Simulation summary

Within PBEsol on HSE06 geometries, the vacancy-magnesium pair (V_C–Mg_Si) in 4H-SiC (4H polytype, charge +1, spin 1/2, on the hexagonal site of Si and the quasi-cubic site of C, about C1 symmetry, nucleus: C with 3 Si at 1.85 to 1.86 Å and 1 Mg at 2.21 Å, with the most spin) is found to have a ¹³C isotropic hyperfine parameter a_iso of 25.8 MHz, a ¹³C anisotropic hyperfine parameter b (A∥ = a + 2b) of 33.3 MHz and a net spin within the atom's Voronoi cell of 0.358 electrons.
A nitrogen substitutional in cubic diamond (C) (charge 0, spin 1/2, about C3v symmetry, nucleus: C with 4 C at 1.53 to 1.54 Å, 3.73 Å from the atom with the most spin, mean of 3 alike) was studied in PBEsol on HSE06 geometries, where its ¹³C isotropic hyperfine parameter a_iso equals 13.4 MHz, its ¹³C anisotropic hyperfine parameter b (A∥ = a + 2b) equals 1.07 MHz and its net spin within the atom's Voronoi cell equals 0.010 electrons.